DFT results

At the PBEsol level, L12 ScAl3 (Pm-3m) shows a density of states N(E) averaged over approximately EF ± 0.2 eV of 0.329 states/eV per atom, a Fermi velocity averaged over the Fermi surface of 7.151 10⁵ m/s, a direction-averaged Drude plasma frequency of 5.771 eV and a (ρλ)_avg over directions of 13.04 10⁻¹⁶ Ω m².
According to WC, Cu2Al3 (P-3m1) (-2% biaxial strain in the (0001) plane) has a density of states N(E) averaged over approximately EF ± 0.2 eV of 0.237 states/eV per atom.
At the r2SCAN level, B2HfNb (R-3m) (on the lattice of HfNbC2) shows a density of states N(E) averaged over approximately EF ± 0.2 eV of 0.317 states/eV per atom, a Fermi velocity averaged over the Fermi surface of 7.513 10⁵ m/s, a direction-averaged Drude plasma frequency of 6.660 eV, an ωp (basal plane) of 6.697 eV, a Drude ħω_p (c-axis component) of 6.588 eV and a (ρλ)_avg over directions of 9.118 10⁻¹⁶ Ω m².
According to r2SCAN, Ni3Si (Pm-3m) (remark: doubtful: the average over energy may be far from the value at the Fermi level itself, and can even change the other way) has a density of states N(E) averaged over approximately EF ± 0.2 eV of 0.548 states/eV per atom.
At the MS2 level, hexagonal Si2Y shows a density of states N(E) averaged over approximately EF ± 0.2 eV of 0.570 states/eV per atom and a Fermi velocity averaged over the Fermi surface of 7.140 10⁵ m/s.
According to PBE, AgCuTi2 (P3m1) (on the lattice of AgCuAl2) has a density of states N(E) averaged over approximately EF ± 0.2 eV of 0.819 states/eV per atom and a Fermi velocity averaged over the Fermi surface of 2.052 10⁵ m/s.
At the PBE level, AgAlPtRu (I-4m2) (on the lattice of TiRuAgAl) shows a density of states N(E) averaged over approximately EF ± 0.2 eV of 0.942 states/eV per atom, a Fermi velocity averaged over the Fermi surface of 3.328 10⁵ m/s and a spin polarisation near the Fermi level of -14.04 %.
According to PBE, MoRuTi2 (P4/mmm) has a density of states N(E) averaged over approximately EF ± 0.2 eV of 0.829 states/eV per atom and a Fermi velocity averaged over the Fermi surface of 4.676 10⁵ m/s.
At the PBEsol level, AlB2-type B2Sc (P6/mmm) shows a density of states N(E) averaged over approximately EF ± 0.2 eV of 0.306 states/eV per atom, a Fermi velocity averaged over the Fermi surface of 6.093 10⁵ m/s, a direction-averaged Drude plasma frequency of 5.667 eV, an ωp (basal plane) of 5.794 eV, a Drude ħω_p (c-axis component) of 5.403 eV and a (ρλ)_avg over directions of 9.663 10⁻¹⁶ Ω m².
At the PBEsol level, rock-salt SbSc (-0.5% biaxial strain in the (110) plane) shows a density of states N(E) averaged over approximately EF ± 0.2 eV of 0.183 states/eV per atom, a Fermi velocity averaged over the Fermi surface of 6.946 10⁵ m/s, a direction-averaged Drude plasma frequency of 3.038 eV, a (ρλ)_avg over directions of 37.59 10⁻¹⁶ Ω m², a strain energy of 0.497 meV per atom and an avg. in-plane stress (+ = tension) of -0.667 GPa.
According to SCAN, TaRuRhCu (P4mm) has a density of states N(E) averaged over approximately EF ± 0.2 eV of 0.428 states/eV per atom and a Fermi velocity averaged over the Fermi surface of 3.986 10⁵ m/s.
According to MS2, rock-salt LaSb (Fm-3m) has a density of states N(E) averaged over approximately EF ± 0.2 eV of 0.136 states/eV per atom.
At the PBE level, CrB-type CaSi (at 2 GPa) shows a density of states N(E) averaged over approximately EF ± 0.2 eV of 0.450 states/eV per atom.
According to r2SCAN, MoRu5 (P-6m2) has a density of states N(E) averaged over approximately EF ± 0.2 eV of 0.896 states/eV per atom, a direction-averaged Drude plasma frequency of 7.263 eV, an ωp (basal plane) of 7.533 eV, a Drude ħω_p (c-axis component) of 6.690 eV, a (ρλ)_avg over directions of 5.593 10⁻¹⁶ Ω m² and an ab-plane ρ × λ of 5.490 10⁻¹⁶ Ω m².
At the PBE level, LuCu2Si2 (I4/mmm) (on the lattice of CaCu2Si2) shows a density of states N(E) averaged over approximately EF ± 0.2 eV of 0.237 states/eV per atom.
At the r2SCAN level, tetragonal LaC2 (I4/mmm) shows a density of states N(E) averaged over approximately EF ± 0.2 eV of 0.325 states/eV per atom and a Fermi velocity averaged over the Fermi surface of 7.486 10⁵ m/s.
At the PBEsol+D3(BJ) level, CsCl-type HgMg shows a density of states N(E) averaged over approximately EF ± 0.2 eV of 0.338 states/eV per atom and a Fermi velocity averaged over the Fermi surface of 14.34 10⁵ m/s.
At the PBEsol level, C54 TiSi2 (Fddd) (+1.5% uniaxial strain along [010], other dimensions held) shows a density of states N(E) averaged over approximately EF ± 0.2 eV of 0.367 states/eV per atom, a direction-averaged Drude plasma frequency of 5.138 eV, a (ρλ)_avg over directions of 12.06 10⁻¹⁶ Ω m², a strain energy of 3.110 meV per atom and an axial stress under uniaxial loading (tensile positive) of 4.762 GPa. When unstrained TiSi2 (Fddd) is measured, the plasma energy is 4.2 eV (optical).
At the PBEsol level, tetragonal H2Zr (at 15 GPa) shows a density of states N(E) averaged over approximately EF ± 0.2 eV of 0.154 states/eV per atom, a Fermi velocity averaged over the Fermi surface of 5.295 10⁵ m/s, an elastic stiffness coefficient c11 of 335.0 GPa, an elastic stiffness coefficient c12 of 141.6 GPa, an elastic stiffness coefficient c13 of 162.2 GPa and an elastic stiffness coefficient c33 of 204.4 GPa.
According to LDA, YTe (P-6m2) (on the lattice of ZrTe) has a density of states N(E) averaged over approximately EF ± 0.2 eV of 1.211 states/eV per atom and a Fermi velocity averaged over the Fermi surface of 2.857 10⁵ m/s.
According to vdW-DF2, Sb2Ti (I4/mcm) (+1% biaxial strain in the (001) plane) (remark: doubtful) has a density of states N(E) averaged over approximately EF ± 0.2 eV of 0.383 states/eV per atom.
At the PBE level, Zr (Fm-3m) shows a density of states N(E) averaged over approximately EF ± 0.2 eV of 1.519 states/eV per atom, a Fermi velocity averaged over the Fermi surface of 4.779 10⁵ m/s, a direction-averaged Drude plasma frequency of 6.569 eV, a (ρλ)_avg over directions of 5.901 10⁻¹⁶ Ω m² and an E − E_hcp of 39.45 meV per atom.
According to LDA, Ru3Ta2Ti (P4/mmm) has a density of states N(E) averaged over approximately EF ± 0.2 eV of 0.924 states/eV per atom.
At the r2SCAN level, WC-type MoP (at 2 GPa) shows a density of states N(E) averaged over approximately EF ± 0.2 eV of 0.366 states/eV per atom, a Fermi velocity averaged over the Fermi surface of 6.489 10⁵ m/s, a direction-averaged Drude plasma frequency of 5.551 eV, an ωp (basal plane) of 5.228 eV, a Drude ħω_p (c-axis component) of 6.145 eV and a (ρλ)_avg over directions of 11.41 10⁻¹⁶ Ω m².
According to LDA, Pd2Si (Fm-3m) has a density of states N(E) averaged over approximately EF ± 0.2 eV of 0.568 states/eV per atom and a Fermi velocity averaged over the Fermi surface of 5.644 10⁵ m/s.
According to LDA+SOC, TiZr2N3 (P-3m1) (on the lattice of HfZr2N3) has a density of states N(E) averaged over approximately EF ± 0.2 eV of 0.376 states/eV per atom.
According to vdW-DF-cx, HfSi2 (Cmcm) (on the lattice of TiSi2) has a density of states N(E) averaged over approximately EF ± 0.2 eV of 0.181 states/eV per atom.
At the LDA level, InNZr2 MAX phase shows a density of states N(E) averaged over approximately EF ± 0.2 eV of 0.416 states/eV per atom.
At the r2SCAN level, B2 AlCo (Pm-3m) shows a density of states N(E) averaged over approximately EF ± 0.2 eV of 0.344 states/eV per atom, a direction-averaged Drude plasma frequency of 3.814 eV and a (ρλ)_avg over directions of 19.51 10⁻¹⁶ Ω m².
At the LAK level, AlCuNi (I4mm) shows a density of states N(E) averaged over approximately EF ± 0.2 eV of 0.443 states/eV per atom, a Fermi velocity averaged over the Fermi surface of 6.600 10⁵ m/s, a direction-averaged Drude plasma frequency of 6.911 eV, an ωp (basal plane) of 6.864 eV, a Drude ħω_p (c-axis component) of 7.003 eV and a (ρλ)_avg over directions of 7.367 10⁻¹⁶ Ω m².
At the LDA level, LuPd2Sn (Fm-3m) shows a density of states N(E) averaged over approximately EF ± 0.2 eV of 0.433 states/eV per atom and a Fermi velocity averaged over the Fermi surface of 5.665 10⁵ m/s.
According to SCAN, IrSe2 (P42/mnm) has a density of states N(E) averaged over approximately EF ± 0.2 eV of 1.074 states/eV per atom.